Within r2SCAN, the (11-20) facet of N2NbY (space group P6_3/mmc, no. 194) (4.7 Å film) is found to have a DOS within ~0.2 eV of E_F of 0.427 states/eV per atom.
Within SevenNet-0 (machine-learned potential), Te_i[0] in Cd2K2STe2 (space group C2/m, no. 12) (28-atom cell, from the pure elements) is found to have a defect formation enthalpy ΔH_f of 0.57 eV.
Within r2SCAN, Co_Al in Al2Hf5N3 (space group R-3m, no. 166) (1 in 8) is found to have a length of lattice vector a of 3.179 angstrom, a c lattice constant of 50.55 angstrom, an average of the 12 shortest interatomic distances from the doping site of 3.026 angstrom and a volume change per atom of -0.379 %.
Ba2ZnBiSb (space group Cmc21) was studied in PBEsol, where its E_form equals -0.79 eV/atom.
Within PBEsol, Sb_Se in CdSe2Zn (space group I-42d, no. 122) (1 in 16) (remark: doubtful) is found to have a total spin magnetic moment of the cell of 0.328 Bohr magnetons and a maximum spin magnetic moment on a single atom of 0.080 Bohr magnetons.
V_Al[0] (12-fold site) in Al4CuNi (space group P-3m1, no. 164) (24-atom cell, from the pure elements) was studied in rVV10 (remark: doubtful: it includes the strain energy of another functional's geometry), where its defect formation enthalpy ΔH_f equals 0.96 eV.
Within r2SCAN, a (010)-oriented slab of Ag2Cu2O6Te (about 9 Å thick (on the ordered crystal's own axes), with Zn for the outermost Cu) is found to have an electron affinity of 4.05 eV.
Within r2SCAN, Mn incorporated on the Y sublattice in Y2C3N6 (space group C2/m, monoclinic) (12.5% Mn) is found to have a length of lattice vector a of 14.41 angstrom, a unit-cell edge length b of 3.725 angstrom, a c lattice constant of 5.212 angstrom, an average of the 7 shortest interatomic distances from the doping site of 2.288 angstrom and a volume change per atom of -1.397 %.